Q: What does DFT-r2SCAN give for an O atom (bonded to 1 In, 1 Ga and 1 Zn at 1.86 to 2.29 Å) in amorphous In-Ga-Zn-O (In:Ga:Zn = 2:1:1) (defect-free, quenched sample 7) (remark: such values missed their lab check; a learned potential made the glass)?
A: The C_Q(¹⁷O) is 4.87 MHz and the ηQ is 0.54.

Task: estimate the r²SCAN+rVV10 result for octafluorocyclobutane adsorbed on Si(111), with one H on each top Si atom (coverage 0.87 per nm², intact).
Answer: shortest non-bonded adsorbate F to surface H distance 2.68 angstrom

Task: estimate the r²SCAN+rVV10//rev-vdW-DF2 result for dissociation of adsorbed cyclo[CH(SiH₃)CHCHCHCH] into adsorbed Cp and adsorbed SiH₃ on Si-terminated C54-TiSi₂(111) (remark: the same calculation in rev-vdW-DF2 missed its lab check).
Answer: forward barrier Ea,fwd, referenced to the adsorbed reactant 0.38 eV and ETS relative to the gas-phase reactant -0.29 eV

Task: estimate the r²SCAN+rVV10 result for few-layer MoSe₂ (N = 6, stacking order AbA BcB AbA BcB AbA BcB) (sites lettered from the bottom, anions in capitals) (remark: not checked against measurements).
Answer: valence-band maximum (VBM) at Γ vs. vacuum above the slab -5.238 eV, proportion of the valence-band-edge state localised in layer 1 from the bottom 3 %, proportion of the valence-band-edge state localised in layer 2 from the bottom 18 %, proportion of the valence-band-edge state localised in layer 3 from the bottom 29 %, proportion of the valence-band-edge state localised in layer 4 from the bottom 31 % and proportion of the valence-band-edge state localised in layer 5 from the bottom 16 %

Q: What does RPBE-D3//r²SCAN+rVV10 give for O2 adsorbed on Ge(100)-(2×1), with one OH and one H on each dimer, and every OH on the same side of the row (coverage 0.78 per nm², reacted: 2 of its O on 1 Ge, inserted into a surface bond, and in the surface 1 Ge-Ge bond opened) (remark: not checked against measurements; other products may be lower)?
A: The energy change on reactive adsorption of the gas-phase molecule (negative if exothermic) is -1.23 eV.

Task: estimate the CCSD(T)//ωB97X-D3(BJ) result for the gas-phase dissociative ionization e⁻ + BH(OH2) → BH⁺ + H2O + 2 e⁻ (remark: not checked against measurements; a structure keeps a stray imaginary mode; the neutral has a lower form).
Answer: 0 K thermochemical threshold energy 9.99 eV

Task: estimate the r²SCAN+SOC + Boltzmann transport with a constant mean free path result for VHfSi (P4/nmm, #129) (r2SCAN structure) (remark: not checked against measurements).
Answer: three-axis average of the transverse orbital MR at a field-mean free path product of 100 T nm 1.2 %, three-axis average of the transverse orbital MR at a field-mean free path product of 1000 T nm 29 %, orbital contribution to the longitudinal magnetoresistance at Bλ = 100 T nm, averaged over x, y and z 0.20 % and orbital contribution to the longitudinal magnetoresistance at Bλ = 1000 T nm, averaged over x, y and z 4.9 %

Q: What does r²SCAN-D4//ωB97X-D3(BJ) give for the gas-phase ion-pair formation e⁻ + MoCl3(PMe3) → MoCl3⁻ + PMe3⁺ + e⁻ (remark: not checked against measurements; a ground state's spin is unsure)?
A: The 0 K thermochemical threshold energy is 6.72 eV.

Q: What does TASK on r²SCAN geometries give for SnO2 (P42/mnm) with Ta on 4.17% of the Sn sites (1.1×10²¹ cm⁻³) (periodic array of neutral dopants, at the undoped r2SCAN lattice, no spin-orbit coupling) (remark: the same calculation in HSE06 missed its lab check; the Fermi level is uncertain)?
A: The EF − EV is 3.925 eV and the absorption-edge blueshift is 1.467 eV.

Task: estimate the HISS result for a regular Al-Sn bond near the interface of amorphous Al2O3 on SnO(001) (0.7 Å into the SnO from interface 1, total charge 0, reaction: Al-Sn + H2 → Al-H + H-Sn) (remark: one path at one site in one model; not checked against measurements).
Answer: transition-state energy relative to the isolated neutral site and gas-phase H₂ 2.75 eV and ΔEFS vs. neutral site + H₂(g) 2.34 eV

Task: estimate the PBE0-D3(BJ) on r²SCAN+rVV10 geometries result for the reaction Al-O + HF → Al-F + H-O of one molecule with one Al-O bond in HfAl₂O₅ (amorphous) (at one 1.85 Å bond picked for a low transition state, with the attacked Al bonded to 5 O, and the leaving O to 3 Al at angles of 95° and 125° to the bond) (remark: the same calculation in r2SCAN+rVV10 missed its lab check on reaction energies; a learned potential made the glass; other bonds change too; the search is unsure in glasses with a metal; the molecule falls apart with no barrier; the attacked bond doesn't fully break).
Answer: energy of the product minus that of the free molecule plus the empty glass -0.69 eV

Task: estimate the r²SCAN+rVV10 result for the reaction In (second layer) + Si (top layer) → In (top layer) + Si (second layer) (direct exchange between the top two layers; the two bonded atoms swap places directly, with no adatom or vacancy to help) on clean silicon (001) 2×1 surface under an equibiaxial in-plane strain of +1.5% (2.44 nm² cell) (remark: not checked against measurements).
Answer: activation energy 1.23 eV and barrier for the reverse reaction 1.84 eV

Q: What does detailed balance with unit sticking on rev-vdW-DF2 give for SiBrI3 adsorbed on Si-terminated TiSi(210) (axes b < c < a) (remark: this method missed its lab check on binding energies; an adsorbate has partly split; some starts fell apart, so it may be short-lived)?
A: The log10(kd/s⁻¹) for desorption at 200 °C is -8.0, the log10(kd/s⁻¹) for desorption at 300 °C is -3.7 and the log10(kd/s⁻¹) for desorption at 400 °C is -0.8.

Task: estimate the HSE06 ΔSCF on r²SCAN+rVV10 geometries result for a surface O atom (bonded to H and Si, and to B of the adsorbate; donating an H bond to O; 0.1 Å below the adsorbate-free surface's top heavy atom) beside intact adsorbed BF3 on α-quartz SiO2(0001) with 9.7 geminal silanols per nm² (coverage 0.70 per nm²) (remark: its lab check passed, but had no case like this).
Answer: O 1s XPS binding energy referred to the vacuum level of the surface before adsorption and calibrated to a single measured peak 539.49 eV and ΔEB(O 1s) relative to the substrate line 1.51 eV

Q: What does scalar-relativistic r²SCAN give for a free pair of neutral oxygen and arsenic atoms (lowest electronic state found, spin-unrestricted)?
A: The net number of unpaired spins at a separation of 0.15 Å is 3, the net number of unpaired spins at a separation of 0.2 Å is 3, the net number of unpaired spins at a separation of 0.25 Å is 1, the net number of unpaired spins at a separation of 0.3 Å is 1, the net number of unpaired spins at a separation of 0.35 Å is 1 and the net number of unpaired spins at a separation of 0.4 Å is 1.

Q: What does r²SCAN+rVV10 with HSE06 band edges give for a F dopant on a S site in 3R-MoS₂ (R3m, #160) (on the 3a site with 3 Mo neighbours at a mean 2.40 Å) (remark: a charge may not be stable; this method missed its lab check)?
A: The lowest charge state that is stable is -1 e.

Task: estimate the r²SCAN+rVV10 result for the etch step (*Si)SiH3 + *Ge-H → *Si + *Ge + SiH4(g) (SiH4 leaving, with a neighbour's H; once the site has reacted with 2 H2) on Si0.5Ge0.5(100)-(2×1), with one H on each dimer atom (at the Si that starts bonded to H at 1.48, H at 1.48, H at 1.49 and Si at 2.35 Å, whose 2.35 Å bond breaks, 1.22 nm² cell) (remark: one random arrangement of the alloy).
Answer: change Δp in the outward component of the cell's electric dipole moment from the starting surface to the activated complex 0.09 e Å, TS Hirshfeld charge (reacting Ge atom) 0.13 e and TS Hirshfeld charge (reacting H atom) -0.08 e

Q: What does transition-state theory on r²SCAN+rVV10 give for one N2 molecule in amorphous SiBCN with 8% H (modelled as Si28B24N54C8H10) (at one cell's bottleneck, in a ring of 5 Si, 2 B and 7 N atoms, centred 1.59 Å from the nearest atom of the undisturbed glass, closest contact N to H 1.93 Å) (remark: not checked against measurements; the glass is a bond-switching model; for the intact gas, which may also react with the glass; uncertain by an order of magnitude or more; a real film may be far more permeable)?
A: The log_10 of the 25 °C dilute-gas permeability through that cell, expressed in mol s⁻¹ m⁻¹ Pa⁻¹ is -38.1, the log_10 of the 200 °C dilute-gas permeability through that cell, expressed in mol s⁻¹ m⁻¹ Pa⁻¹ is -29.7 and the log_10 of the 400 °C dilute-gas permeability through that cell, expressed in mol s⁻¹ m⁻¹ Pa⁻¹ is -25.4.

Task: estimate the rev-vdW-DF2 result for the (202̄1) VSi₂ surface (P6₂22, #180) (outer planes as cut: VSi2/Si/VSi/VSi2 at depths of 0.0/0.6/0.7/1.3 Å) (remark: not checked against measurements).
Answer: work function φ 4.34 eV
Experimentally, VSi2 (P6222) has a work function of 3.2 eV (298 K).

Q: What does PBEsol ΔSCF on HSE06 geometries give for an O atom (bonded to 1 H at 0.97 Å, 1 Ga at 1.86 Å and 1 Al at 2.06 Å; bonded to the added H; 0.7 Å into the amorphous InGaZnO4 from the interface) at an O vacancy with added 2 H (charge +4; 1.8 Å into the amorphous InGaZnO4 from the interface) in a stack of a-Al₂O₃/a-InGaZnO₄ stack (remark: atoms' shifts narrowly missed their lab check; one small model of the interface; includes a wider rearrangement of the stack; atoms move off their sites; the passivant doesn't stay bonded at the defect; the defect has rebonded away from its first site)?
A: The O 1s chemical shift from the average binding energy in the bulk-like region of the amorphous InGaZnO₄ in the absence of the defect is 2.77 eV, the initial-state term of the O 1s XPS chemical shift, measured from the mean peak position within the amorphous InGaZnO₄ layer of the model without the defect is 1.61 eV and the core-hole relaxation contribution to the O 1s chemical shift vs. the defect-free a-InGaZnO₄ interior average is 1.16 eV.

Q: What does r²SCAN on r²SCAN+rVV10 geometries give for a Ga atom (bonded to 2 C, and to O of the surface) of intact adsorbed GaEt3 on bare, unpassivated amorphous InGaZnO₄ (coverage 0.86 per nm²) (remark: one small patch, and a learned potential made the glass; partly dissociated, with a bond stretched by over 18%; at best metastable, as a reacted form is lower)?
A: The Ga Bader charge (ground state) is 1.33 e, the Bader charge on Ga in the core-hole state, including the charge of the hole is 1.57 e and the core-hole-induced increase in the adsorbate's Bader electron count (overestimates CT) is 0.23.

Task: estimate the HSE06 (partly with r²SCAN force constants) + T-matrix result for an Au dopant on an Al site in wurtzite AlN (P6₃mc, #186) (charge -2) (remark: not checked against measurements; the defect's scattering is probably a little low; a weak resonance can come from the cell's size; from a small supercell, whose images affect the defect strongly).
Answer: resonant frequency of phonon–defect scattering 1.2 THz

Task: estimate the scalar-relativistic PBE0 result for a free pair of neutral zirconium and silver atoms (lowest electronic state found, head-on collision, by centre-of-mass energy) (remark: not checked against measurements).
Answer: minimum internuclear distance at a collision energy of 1000 eV 0.686 angstrom and minimum internuclear distance at a collision energy of 3000 eV 0.4841 angstrom

Q: What does PBEsol + Boltzmann transport with a constant mean free path give for Pt₂Mo (Immm, #71) (r2SCAN structure, axes a < b < c) (remark: the same calculation in r2SCAN missed its lab check; the lattice has imaginary phonons at 295 K in one or more functionals; so anisotropic that a polycrystal's value can lie far from the mean)?
A: The apparent Hall density at T = 295 K based on the magnitude of the average RH is 5.41 ×10²² cm⁻³ and the Hall-effect mobility at 295 K per nm of carrier mean free path is 1.38 cm²/(V s).

Task: estimate the r²SCAN+rVV10//rev-vdW-DF2 result for CH2C(CH2)NH2 adsorbed on Si-terminated NiSi2(111) (remark: the same calculation in rev-vdW-DF2 missed its lab check).
Answer: energy of formation from CH₄(g), NH₃(g) and H₂(g) 2.31 eV

Q: What does r²SCAN on PBEsol geometries give for randomly placed Si vacancies in RuSi (Pm-3m) (6.1 per 100 lattice sites, or 12% of the Si sites)?
A: The N(EF) is 0.40 states/(eV atom).

Q: What does optB88-vdW//rev-vdW-DF2 give for the reaction cyclo[CH2CH2CH2CH2CH2]* → cyclo[CH2CH2CH2CH2CH]* + H* on Mo(321) (remark: the same calculation in rev-vdW-DF2 missed its lab check)?
A: The forward barrier Ea,fwd, referenced to the adsorbed reactant is 0.45 eV and the ETS relative to the gas-phase reactant is -0.22 eV.

Q: What does r²SCAN+rVV10//rev-vdW-DF2 give for decomposition of adsorbed BHN(CH₃)₂ to adsorbed N(CH₃)₂ and adsorbed BH on the W(110) surface (remark: not checked against measurements)?
A: The surface reaction energy ΔE, each adsorbate in its own cell is 0.30 eV.

Q: What does r²SCAN + one-dimensional multiphonon theory with HSE06 coupling give for a vacancy of O in HfO2 (Pca21) (on the O site with 4 Hf neighbours at a mean 2.18 Å, net spin 1 μB at charge +1 and 0 μB at charge 0, in a metastable form at charge +1) (remark: other routes probably dominate; depends on where the coupling is taken; such values missed their lab check badly, and real capture can be far faster)?
A: The σn (direct multiphonon, 300 K, q = +1) is 3.7e-16 cm².

Task: estimate the r²SCAN+rVV10 result for one NH3 molecule in Si₄O₅N₂ (amorphous) (at one cell's bottleneck, in a ring of 7 Si, 3 N and 4 O atoms, centred 2.03 Å from the nearest atom of the undisturbed glass, closest contact H to O 1.94 Å, at the transition state) (remark: a learned potential made the glass; a lower path may be missing).
Answer: harmonic vibrational frequency of the guest's 7th highest mode with the glass atoms frozen 740 cm⁻¹, harmonic vibrational frequency of the guest's 8th highest mode with the glass atoms frozen 460 cm⁻¹, harmonic vibrational frequency of the guest's 9th highest mode with the glass atoms frozen 400 cm⁻¹, harmonic vibrational frequency of the guest's 10th highest mode with the glass atoms frozen 310 cm⁻¹ and harmonic vibrational frequency of the guest's 11th highest mode with the glass atoms frozen 220 cm⁻¹

Task: estimate the DFT-r2SCAN result for ZrO₂ in the polar orthorhombic Pca2₁ phase with La on 6.25% of the cation sublattice, layered by filling adjacent cation planes ⊥ b in turn, and charge-compensating vacancies on 1.56% of O sites (stress-free, Zr30La2O63 cell, single domain, axis 1 the long one and 3 along the polarization as counted from fluorite) (remark: not checked against measurements).
Answer: piezoelectric strain constant d33 -2.1 pm/V, piezoelectric strain constant d31 -5.1 pm/V, piezoelectric strain constant d32 -2.4 pm/V, piezoelectric strain constant d15 -6.4 pm/V, piezoelectric strain constant d24 8.3 pm/V and effective piezoelectric coefficient d33,f of a clamped film along c -4.30 pm/V

Q: What does rev-vdW-DF2 give for AlH₂(Me-amd) on IrAl(110) terminated by both Al and Ir (Me-amd: N,N'-dimethylacetamidinate) (remark: this method missed its lab check; a bond is so stretched that an adsorbate may be little more than its pieces)?
A: The adsorption energy, with more negative values meaning stronger binding is -3.91 eV and the formation energy (reference phases: Al(s), CH₄(g), NH₃(g), H₂(g)) is 0.20 eV.